DFT results

[r²SCAN+U] LiMnInF₆ (P4₂nm): nearest neighbours (Li–F) = 2.05 Å, nearest neighbours (In–F) = 2.08 Å, nearest neighbours (Mn–F) = 2.10 Å
[r2SCAN] La2Ni3GaSn4 (P-4m2): nearest neighbours (Ni–Sn) = 2.51 Å, nearest neighbours (Ga–Sn) = 2.68 Å, nearest neighbours (La–Sn) = 3.37 Å
[r2SCAN] ScCoNiSn (F4̄3m): nearest neighbours (Co–Sn) = 2.70 Å, nearest neighbours (Sc–Co) = 2.70 Å, nearest neighbours (Sc–Ni) = 2.70 Å
[r²SCAN+rVV10] Ag2OsCl4F2 (C2/m): nearest neighbours (Os–F) = 1.90 Å, nearest neighbours (Os–Cl) = 2.33 Å, nearest neighbours (Ag–Cl) = 2.43 Å
[r²SCAN+rVV10] InBi₄ (C2/m): nearest neighbours (Bi–Bi) = 3.06 Å, nearest neighbours (In–Bi) = 3.12 Å
[r²SCAN+rVV10] K2HoYTe4 (P2/m): nearest neighbours (Ho–Te) = 3.08 Å, nearest neighbours (Y–Te) = 3.09 Å, nearest neighbours (K–Te) = 3.47 Å
[r2SCAN] GaSn2 (R-3m): nearest neighbours (Ga–Sn) = 2.80 Å
[r2SCAN] Cr₂MnIr₉ (P1̄): nearest neighbours (Cr–Ir) = 2.65 Å, nearest neighbours (Ir–Ir) = 2.65 Å, nearest neighbours (Mn–Ir) = 2.67 Å
[r²SCAN+rVV10] C₆H₉FO₄ (P2₁2₁2₁): nearest neighbours (H–O) = 0.98 Å, nearest neighbours (C–H) = 1.09 Å, nearest neighbours (C–O) = 1.21 Å, nearest neighbours (C–F) = 1.42 Å
[r2SCAN] Na₃ReO₄(OH)₂ (P2₁/m): nearest neighbours (O–H) = 0.97 Å, nearest neighbours (Re–O) = 1.77 Å, nearest neighbours (Na–O) = 2.25 Å
[r2SCAN] Mg₈Pt₂Au (C2/m): nearest neighbours (Mg–Pt) = 2.66 Å, nearest neighbours (Mg–Au) = 2.76 Å
[r²SCAN+rVV10] C₂₀H₂₂F₄O₆S₂ (C2): nearest neighbours (C–H) = 1.08 Å, nearest neighbours (C–C) = 1.39 Å, nearest neighbours (C–F) = 1.40 Å, nearest neighbours (O–S) = 1.43 Å, nearest neighbours (C–O) = 1.45 Å
[r²SCAN+U] Bi5Cu2O12 (C2/m): nearest neighbours (Cu–O) = 1.98 Å, nearest neighbours (Bi–O) = 2.13 Å
[r2SCAN] Co₃IrSb₁₂ (R3̄): nearest neighbours (Co–Sb) = 2.51 Å, nearest neighbours (Ir–Sb) = 2.62 Å
[r2SCAN] SrCu3Ga (Imma): nearest neighbours (Cu–Ga) = 2.43 Å, nearest neighbours (Cu–Cu) = 2.44 Å, nearest neighbours (Sr–Cu) = 3.13 Å
[r²SCAN+rVV10] AlSiAsSe (P3m1): nearest neighbours (Si–As) = 2.40 Å, nearest neighbours (Al–Se) = 2.43 Å
[r²SCAN+rVV10] SnS (tin monosulfide) (P2₁2₁2₁): nearest neighbours (Sn–S) = 2.59 Å
[r²SCAN+rVV10] RuXeF7 (P21/c): nearest neighbours (Ru–F) = 1.83 Å, nearest neighbours (Xe–F) = 1.92 Å
[r²SCAN+rVV10] C₁₆H₁₂Cl₃NO₃ (P1̄): nearest neighbours (C–H) = 1.08 Å, nearest neighbours (C–C) = 1.21 Å, nearest neighbours (C–O) = 1.21 Å, nearest neighbours (C–N) = 1.37 Å, nearest neighbours (C–Cl) = 1.77 Å
[r²SCAN+rVV10] Rb₃Ag₂HgBr₉ (P3̄m1): nearest neighbours (Ag–Br) = 2.66 Å, nearest neighbours (Hg–Br) = 2.73 Å, nearest neighbours (Rb–Br) = 3.79 Å
[r2SCAN] Sc₄Pt₂Cu (R3̄m): nearest neighbours (Sc–Pt) = 2.78 Å, nearest neighbours (Sc–Cu) = 2.82 Å
[r2SCAN] Pt (I4/mmm): nearest neighbours (Pt–Pt) = 2.71 Å
[r²SCAN+rVV10] NdYBr3 (C2/m): nearest neighbours (Y–Br) = 2.90 Å, nearest neighbours (Nd–Br) = 2.92 Å
[r2SCAN] Ti₂Pt₂GeSi (Pm): nearest neighbours (Pt–Si) = 2.52 Å, nearest neighbours (Ti–Pt) = 2.52 Å, nearest neighbours (Pt–Ge) = 2.56 Å
[r²SCAN+rVV10] C₂₀H₁₈I₄N₄O₂ (P1̄): nearest neighbours (H–N) = 1.02 Å, nearest neighbours (C–H) = 1.09 Å, nearest neighbours (C–N) = 1.15 Å, nearest neighbours (C–C) = 1.23 Å, nearest neighbours (C–O) = 1.24 Å, nearest neighbours (C–I) = 2.12 Å
[r2SCAN] Rb₄LiCu₃F₁₂ (I4/mmm): nearest neighbours (Cu–F) = 1.88 Å, nearest neighbours (Li–F) = 2.05 Å, nearest neighbours (Rb–F) = 2.87 Å
[r²SCAN+rVV10] Ba₃SrSb₃ (P2₁3): nearest neighbours (Sr–Sb) = 3.42 Å, nearest neighbours (Ba–Sb) = 3.45 Å
[r²SCAN+U] FeIn₂AlO₆ (R3): nearest neighbours (Al–O) = 1.89 Å, nearest neighbours (Fe–O) = 1.97 Å, nearest neighbours (In–O) = 2.11 Å
[r²SCAN+rVV10] BiSnS₂Cl (C2/m): nearest neighbours (Bi–S) = 2.66 Å, nearest neighbours (Sn–S) = 2.81 Å, nearest neighbours (Sn–Cl) = 2.84 Å
[r2SCAN] Y₂Ni₃Al₅ (Cmc2₁): nearest neighbours (Ni–Al) = 2.43 Å, nearest neighbours (Y–Ni) = 2.70 Å
[r2SCAN] phosgenite-type lead bromocarbonate: nearest neighbours (C–O) = 1.28 Å, nearest neighbours (Pb–O) = 2.37 Å, nearest neighbours (Pb–Br) = 3.14 Å
[r²SCAN+rVV10] C₇H₄CdN₄O₃ (P2₁/c): nearest neighbours (C–H) = 1.08 Å, nearest neighbours (C–O) = 1.24 Å, nearest neighbours (C–N) = 1.30 Å, nearest neighbours (Cd–N) = 2.20 Å